Calculated properties

α-cristobalite SiO2(101) with 4.9 single silanols per nm², etch step (*O)3Si(OH) + HF(g) + NH3(g) → (*O)3SiF + H2O(g) + NH3(g) (HF replacing OH, with NH3 as the proton's relay), 1.63 nm² cell / RPBE//r2SCAN+rVV10 (remark: r2SCAN+rVV10 missed its lab check on barriers; a higher saddle may lie on the way; the saddle covers only a later part of the step) / transition-state energy relative to the separated reactants 0.17 eV